DFT results

crystal	case	functional	remark	Pd 3d5/2 binding energy (referenced to the Fermi level, calibrated to one measured line) [eV]	Pd 3d5/2 core-level shift with respect to the substrate line [eV]	initial-state component of the Pd 3d5/2 binding energy shift with respect to the substrate line [eV]	relaxation contribution to the Pd 3d5/2 chemical shift with respect to the substrate peak [eV]
bare Pd(111)	surface Pd atom (bonded to 9 Pd, and to Si of the adsorbate; 0.1 Å above the adsorbate-free surface's top heavy atom) beside the adsorbed product of the step SiMe3(NMe2) → SiMe3* + NMe2*, coverage 0.95 per nm²	r²SCAN ΔSCF on r²SCAN+rVV10 geometries	its lab check passed, but had no case like this; the product may have lower forms	335.96	0.88	0.30	0.58